{"compound": "InGaZnO4 (indium gallium zinc oxide)", "space_group": "P2/m, no. 10", "system": "Sn incorporated on the Ga sublattice, Ga and Zn ordered in rows, charge +1, atom: O with 1 Ga at 1.92 Å, 2 Zn at 2.04 Å and 1 Sn at 2.12 Å, 2.1 Å from the defect", "method": "HSE06 ΔSCF on r2SCAN geometries", "remark": "such values missed their lab check", "O 1s XPS chemical shift vs. the equivalent site in the defect-free crystal [eV]": 0.97, "O 1s BE shift referenced to the mean over O sites in the pristine host [eV]": 1.03}